At the harmonic transition-state theory on RPBE//rev-vdW-DF2 level, the reaction CH3NHCH* → CH3NHC* + H* on Ru(0001) shows a log10(k1/s⁻¹), forward step, T = 200 °C of 13.0, a log10(k1/s⁻¹), forward step, T = 300 °C of 13.0, a log10(k1/s⁻¹), forward step, T = 400 °C of 13.1 and a lg(k_rev/s⁻¹) at 300 °C, site-normalised, unit coverages of 6.6.
At the harmonic transition-state theory on r2SCAN+rVV10//rev-vdW-DF2 level, the H-transfer step from adsorbed CH3CHOH to the Co(0001) surface, CH3CHOH* → CH2CHOH* + H* (remark: the same calculation in rev-vdW-DF2 missed its lab check on barriers) shows a log10(k1/s⁻¹), forward step, T = 200 °C of 10.3, a log10(k1/s⁻¹), forward step, T = 300 °C of 10.8, a log10(k1/s⁻¹), forward step, T = 400 °C of 11.1 and a lg(k_rev/s⁻¹) at 300 °C, site-normalised, unit coverages of 6.8.